Calculated properties

| compound | case | functional | remark | zero-point energy contribution to the forward reaction barrier for hydrogen (¹H) [eV] | ΔE_ZPE‡ (forward, D) [eV] | change in reverse barrier height due to zero-point energy, H case [eV] | zero-point correction to the reverse barrier with deuterium [eV] | ZPE(final state) − ZPE(initial state), H isotope [eV] | ZPE(final state) − ZPE(initial state), D isotope [eV] |
|---|---|---|---|---|---|---|---|---|---|
| a Si dangling bond (backed by three N) near the interface of SiO2 on Si3N4 | 6.8 Å into the amorphous Si3N4 from interface 1, total charge 0, reaction: Si-H → bare Si + H on a nearby anion | DFT (r2SCAN) | one path at one site in one model; only H's modes are counted, with one too many at the saddle; not checked against measurements | 0.007 | 0.005 | -0.058 | -0.041 | 0.065 | 0.046 |
| SiO2 on Si0.5Ge0.5(001) pseudomorphic to Si | Si dangling bond (backed by two Si and one Ge, a model of the Pb1 centre) near the interface, 1.0 Å into the Si0.5Ge0.5 from interface 1, total charge 0, reaction: Si• + NH3 → Si-NH2 + H | DFT (r2SCAN) | one path at one site in one model; the bonds that change differ from those named; the released atom ends up bonded, not free; only H's modes are counted; not checked against measurements | -0.194 | -0.137 | -0.077 | -0.054 | -0.118 | -0.083 |
| a Si dangling bond (backed by two O and one Si) near the interface of SiO2 on Si(111) | 1.4 Å into the amorphous SiO2 from interface 1, total charge 0, reaction: Si• + HCl → Si-Cl + H | DFT (r2SCAN) | one path at one site in one model; the released atom ends up bonded, not free; the start was held apart, and is no minimum; more than one step, with one saddle converged; the path dips below its start; only H's modes are counted; not checked against measurements | -0.153 | -0.109 | -0.145 | -0.102 | -0.009 | -0.006 |
| N dangling bond (backed by two Si) near the interface of Si3N4 on the polar faces of Al0.25Ga0.75N | 4.8 Å into the amorphous Si3N4 from interface 2, the N face, (000-1), of Al0.25Ga0.75N against Si3N4, total charge 0, reaction: N-H + H′2 → N-H′ + HH′ | DFT (r2SCAN) | one path at one site in one model; more than one step, with one saddle converged; HSE06 and r2SCAN have different tops; only H's modes are counted; not checked against measurements | -0.083 | -0.059 | -0.084 | -0.059 | 0.001 | 0.000 |
| an O vacancy near the interface of Al2O3 on Al0.25Ga0.75N(0001) | 1.1 Å into the amorphous Al2O3 from interface 1, the Ga face, (0001), of Al0.25Ga0.75N against Al2O3, total charge +2, reaction: H in the O vacancy + H on a nearby anion → the vacancy + H2 | DFT (r2SCAN) | one path at one site in one model; the reactants have a lower arrangement; only H's modes are counted, with one too many at the saddle; not checked against measurements | -0.113 | -0.080 | 0.005 | 0.004 | -0.118 | -0.083 |
| interface-adjacent O vacancy for o-HfO2(100) on a-SiO2 | 3.0 Å into the orthorhombic HfO2 from interface 1, total charge +1, reaction: H in the O vacancy → the vacancy + H on a nearby anion | DFT (r2SCAN) | one path at one site in one model; only H's modes are counted; not checked against measurements | 0.073 | 0.052 | -0.045 | -0.032 | 0.118 | 0.084 |
| an O vacancy near the interface of SiO2 on the polar faces of 4H-SiC (model 3) | 0.6 Å into the amorphous SiO2 from interface 2, the C face, (000-1), of 4H-SiC against SiO2, total charge 0, reaction: Si-C + H2O → Si-OH + H-C | DFT (r2SCAN) | one path at one site in one model; the bonds that change differ from those named; may include a change elsewhere in the stack; only H's modes are counted, with one too many at the saddle; not checked against measurements | -0.097 | -0.069 | -0.067 | -0.048 | -0.029 | -0.021 |
| interfacial Si dangling bond with two Si and one O neighbours at SiO2 on Si0.75Ge0.25(001) coherently strained to Si | 0.7 Å into the Si0.75Ge0.25 from interface 2, total charge 0, reaction: Si• + H2O → Si-OH + H | DFT (r2SCAN) | one path at one site in one model; the bonds that change differ from those named; the released atom ends up bonded, not free; only one step of a longer route, starting from an intermediate; only H's modes are counted; not checked against measurements | -0.167 | -0.118 | -0.100 | -0.070 | -0.068 | -0.048 |